{"formula": "the aqueous cleavage of the Si-O bond of Si(OH)2F-OSi(OH)3 (a cluster model of SiO2) by H3PO4 with H3O⁺", "case": "3 further explicit waters, etchant at 1 mol/L, its parts already together, associative path", "xc": "ωB97M-V/SMD//B3LYP-D4", "remark": "this method missed its lab check", "electronic energy of the product complex relative to the isolated reactants [kJ/mol]": -49.0}
{"formula": "clean Ru(0001) surface", "case": "band of the bend of CH bonded to two C and Ru (mixed with the C-C stretch of CH bonded to two C and Ru; the 2nd highest in wavenumber of 7 such; one mode per cell) at the reacting site after the step aniline → NHPh* + H* (aniline dissociates at a bond to H), 1.0 nm² cell", "xc": "r2SCAN+rVV10", "remark": "such values missed their lab check in r2SCAN+rVV10; the product may have lower forms", "wave number (harmonic) [cm-1]": 1379, "harmonic frequency with H replaced by D [cm-1]": 1228}